Computed values

We ran HSE06 hybrid DFT on InLaS4Sr2 (P4/nmm) and found that its theoretical VBM–CBM gap is 0.0 eV.